DFT results

loss of one H atom from adsorbed CH$_{3}$CHO to the Pt(111) surface, leaving CH$_{3}$CO* and H* by rev-vdW-DF2 (remark: not checked against measurements) → Δ$_{r}$E for separately adsorbed species -0.87 eV
amorphous In-Zn oxide (In:Zn = 1:1), O atom (bonded to 2 In and 2 Zn at 2.00 to 2.23 Å), defect-free, quenched sample 6 by HSE06 on r²SCAN geometries (remark: such values missed their lab check; a learned potential made the glass) → ¹⁷O C_Q -1.68 MHz
α-quartz SiO2 (space group P3221), B on Si's site next to Mg on Si's site, in its lowest form at each charge by DD-r²SCAN (remark: the supercell may bias an open shell's anisotropy; not checked against measurements) → rate of change of the formation energy with equibiaxial tensile strain in (001), charge -2, Fermi level at the top of the valence band -37 meV/%, minimum ∂E$_{form}$/∂ε over orientations, uniaxial tension along [100] with lateral relaxation, charge state -2, Fermi level at E$_{v}$ -44 meV/%, formation energy change per unit tensile strain under [100] uniaxial stress, highest value over orientations, q = -2, E$_{F}$ at the valence band maximum 29 meV/%
a parallel bilayer of WGe2N4 sliding from AbBcBbA BcCaCcB to AbBcBbA CaAbAaC stacking, sites lettered from the bottom, anions in capitals by DFT-LDA (remark: the same calculation in r2SCAN+rVV10 missed its lab check) → FK-model width of a shear domain boundary 6.44 nm
HfO2 on GaN(0001), Hf atom (bonded to 4 O at 2.04 to 2.15 Å and 2 N at 2.37 to 2.41 Å; 3.1 Å from the defect's centre; 0.9 Å into the amorphous HfO2 from the interface at the N face (000-1) of GaN) at an N dangling bond (backed by three Ga) (charge 0; spin moment 1 μB; 1.2 Å into the GaN from the interface at the N face (000-1) of GaN) in a stack by PBEsol ΔSCF on HSE06 geometries (remark: atoms' shifts narrowly missed their lab check; one small model of the interface; the frozen core made Hf's shifts 21% too large in test molecules) → initial-state contribution to the Hf 4f core-level shift relative to the same atom without the defect -0.06 eV, final-state term of ΔE$_{B}$(Hf 4f) relative to the same atom in the defect-free model -0.03 eV
GaN, S-Li pair (S$_{N}$–Li$_{Ga}$), spin magnetic moments of 1 and 0 μB in charge states 0 and -1, respectively by HISS (remark: such values missed their lab check) → Franck–Condon energy E$_{FC}$ in final charge state 0, from the ground-state geometry of initial charge state -1 0.77 eV, dimensionless Huang–Rhys coupling constant S for the defect relaxing in charge state 0 from its charge -1 geometry 18, energy of the effective phonon mode at charge 0, 1D configuration coordinate for the 0/-1 transition 37 meV, Franck–Condon energy E$_{FC}$ in final charge state -1, from the ground-state geometry of initial charge state 0 0.85 eV, dimensionless Huang–Rhys coupling constant S for the defect relaxing in charge state -1 from its charge 0 geometry 18, energy of the effective phonon mode at charge -1, 1D configuration coordinate for the 0/-1 transition 43 meV
amorphous gallium zinc oxide with an atomic Ga:Zn ratio of 1:1, Ga atom (bonded to 4 O; 2.62 Å from the defect) at interstitial H (charge -1; as a hydroxyl; nearest metals Zn at 2.4 Å, Zn at 2.5 Å, Ga at 2.6 Å, Ga at 2.7 Å and Zn at 2.7 Å) by r²SCAN (remark: such values missed their lab check; a learned potential made the glass; metals trap two of the electrons; includes a lasting rearrangement of the glass; the sign means little, as η is near 1) → ⁷¹Ga QCC (C_Q) -6.3 MHz, quadrupole asymmetry parameter η 0.96
the reaction Ni(Me-amd)2* → Ni(Me-amd)* + Me-amd* on Ni/Si-terminated NiSi(111) precovered with 7.8 Ni per nm², 1.54 nm² cell, Me-amd: N,N'-dimethylacetamidinate by rev-vdW-DF2 (remark: the saddle has no imaginary mode on a rigid slab) → nickel-nitrogen distance in the activated complex (bond being broken) 2.18 Å, total net Bader charge of the adsorbed species in the TS geometry -1.01 e, zero-point energy correction to the forward activation energy -0.01 eV
alpha-Al$_{2}$O$_{3}$ (space group R$\bar{3}$c, rhombohedral), Cu-Mg pair (Cu$_{i}$–Mg$_{Al}$), charge +1, spin 1/2, about C1 symmetry, nucleus: Mg with 6 O at 1.91 to 2.08 Å and 1 Cu at 2.20 Å, part of the defect, 2.2 Å from the atom with the most spin by PBEsol on HSE06 geometries (remark: the isotropic part lacks core polarization) → ²⁵Mg Fermi contact term a$_{iso}$ 1.20 MHz, ²⁵Mg axial hyperfine parameter b (A∥ = a + 2b) -0.20 MHz
Mg/Ag(100) (single adatom) by GGA-PBEsol (remark: the same calculation in r2SCAN+rVV10 missed its lab check on barriers) → hopping barrier along the easiest diffusion direction 0.392 eV, energy barrier for the exchange mechanism with a surface atom 0.639 eV
excess Re atom in non-crystalline Ni$_{55}$W$_{45}$, initially placed in the largest voids and relaxed, averaged over sites by r²SCAN (remark: not checked against measurements; a learned potential made the glass) → solution energy with respect to elemental bulk Re 0.19 eV
amorphous phase of In-Ga-Zn-O with 2:1:2 cation stoichiometry, O atom (bonded to 2 In and 2 Zn at 1.96 to 2.26 Å), sample 5, generated by quenching, no defect introduced by r²SCAN (remark: such values missed their lab check; a learned potential made the glass) → ¹⁷O C_Q -3.04 MHz, quadrupole asymmetry parameter η 0.14
Ta$_{2}$O$_{5}$ in the amorphous state, reaction Ta-O + H2S → Ta-SH + H-O of one molecule with one Ta-O bond, one bond selected for low E$_{TS}$, r = 1.84 Å, CN(attacked Ta) = 6 O, CN(leaving O) = 2 Ta, θ(Ta–O–Ta) = 141° by rev-vdW-DF2 on r²SCAN+rVV10 geometries (remark: barely checked against measurements; a learned potential made the glass; other bonds change too; probably about 0.2 eV too low, to judge by coupled cluster on molecules; the search is unsure in glasses with a metal; the attacked bond doesn't fully break; a higher saddle may lie on the way) → energy of the transition state with respect to the separated reactants (free molecule and glass) 0.87 eV
Cu (space group Fm$\bar{3}$m, cubic), (111) cleavage with Sn replacing Cu atoms at the fracture plane, 9.04 Sn atoms/nm² (1 per 2 primitive surface cells), charge-neutral supercell, cleaved between atomic layers 2.06 Å apart by RPBE on rescaled r²SCAN geometries (remark: not checked against measurements; the guests by themselves already part the crystal) → change in rigid work of separation per Sn atom relative to the pure crystal -1.00 eV, σ$_{max}$ of the rigid traction–separation curve (estimated at the r²SCAN peak position) 6.77 GPa, relative shift of the maximum traction from the pure-crystal value, estimated at the opening of maximum traction in r2SCAN -60.9 %
reaction CH$_{3}$C* → CH$_{3}$* + C* on Mo/Si-terminated tetragonal MoSi$_{2}$(110) by rev-vdW-DF2 → stretched C–C distance of the dissociating bond in the transition state 2.24 Å, magnitude of the imaginary vibrational wavenumber at the saddle point, slab kept rigid 554 cm⁻¹, total net Bader charge of the adsorbed species in the TS geometry -2.07 e, zero-point energy correction to the forward activation energy -0.10 eV
4H-SiC (space group P63mc), O on C's site next to S on C's site, 4H polytype, charge +2, on the C site with 4 Si at 1.89 Å, atom: O with 3 Si at 1.76 to 1.95 Å, part of the defect by PBEsol ΔSCF on r²SCAN geometries (remark: such values missed their lab check) → ΔE$_{B}$(O 1s) relative to O_C (q = +2) -0.98 eV
CuSbP$_{2}$S$_{6}$ monolayer isostructural with monolayer CuInP$_{2}$S$_{6}$, in a form with the mobile ion in the middle plane, moved towards the other metal, on the polar form's lattice by r²SCAN+rVV10 (remark: not checked against measurements) → E$_{rel}$ (reference: polar phase) 155.30 meV per 10-atom cell
InP (F-43m) with B on 6.25% of the In sites (1.2×10²¹ cm⁻³), periodic array of neutral dopants, at the undoped r2SCAN+rVV10 lattice, no spin-orbit coupling by LAK on r²SCAN geometries (remark: not checked against measurements) → number of free carriers each dopant contributes to the host bands 0.00
the transition state for diffusion of S into the ferromagnetic Co(0001) surface, 2.1 S atoms/nm², between its most stable site on the surface and that 2.15 to 4.3 Å deep by rev-vdW-DF2 (remark: the saddle leads to a state with a displaced host atom) → lower of the two S vibrational frequencies perpendicular to the path (host atoms fixed) 193 cm⁻¹, vibrational wavenumber of S in the frozen host (upper of two modes normal to the path) 384 cm⁻¹
amorphous In-Ga-Zn oxide (In:Ga:Zn = 1:3:2), H atom (neighbours In at 1.80 Å (which has 4 O), Zn at 2.13 Å (4 O); nearest O at 2.49 and 2.62 Å) at an O vacancy with one H 2.4 Å away (charge 0; as H on metal; the missing O was bonded to 2 In, 1 Ga and 1 Zn; the metals nearest to the vacant site are In at 2.0 Å, In at 2.1 Å, Ga at 2.2 Å, Zn at 2.5 Å and Zn at 3.6 Å) by HSE06 on r²SCAN geometries (remark: a learned potential made the glass; this form is never the stable one in HSE06) → s-channel spin population in the atom's projector augmented-wave sphere 0.006 electrons
hydrogen transfer from CH$_{4}$* to the Sc/Si-terminated ScSi(010) surface (c < a < b axis convention) to give CH$_{3}$* and H* by harmonic transition-state theory on optB88-vdW//rev-vdW-DF2 (remark: the same calculation in rev-vdW-DF2 missed its lab check on barriers) → base-10 logarithm of the forward reaction rate constant in s⁻¹ at 200 °C 1.2, base-10 logarithm of the forward reaction rate constant in s⁻¹ at 300 °C 3.2, base-10 logarithm of the forward reaction rate constant in s⁻¹ at 400 °C 4.5, base-10 logarithm of the per-site reverse rate constant in s⁻¹ at 300 °C and unit coverages 2.7, log10 of the reaction probability per gas-surface collision at 300 °C -8.0
antipolar orthorhombic (Pbca) HfO2 with Sc on 12.5% of the cation sites and compensating vacancies on 3.12% of the O sites, clamped to the polar phase's (001) plane at -2% biaxial strain, in its own lowest orientation, one quasi-random Hf28Sc4O62 cell by r²SCAN+rVV10 → volume per cation 32.83 Å³, half the trace of the in-plane stress tensor (tensile positive) -1.2 GPa
TiAl$_{3}$ (space group I4/mmm, tetragonal), brittle cleavage parallel to the (100) crystallographic plane, D0₂₂-type, symmetric mixed Ti/Al termination, interplanar spacing at the cut 1.91 Å by r²SCAN (remark: r2SCAN probably overstates the clean faces' magnetism) → max. atomic magnetic moment (rigid cleavage, fully separated) 0.31 μB
rearranged form of bare monoclinic HfO2(001), then modified (O replaced by S: 2.8 per nm²), recoil ejection of Hf from the surface, kick along the outward normal to the Hf atom, which has 4 Hf-O and 2 Hf-S bonds to the surface and lies 1.16 Å below the highest atom, 1.06 nm² cell at 0 K by r²SCAN → mean Hf-O bond length between it and the substrate before the kick 2.08 Å, mean Hf-S bond length between it and the substrate before the kick 2.74 Å, initial Bader charge of the Hf recoil atom 2.50 e, pre-recoil average Bader net charge of the oxygen atoms bonded to it -1.28 e, pre-recoil average Bader net charge of the sulfur atoms bonded to it -1.18 e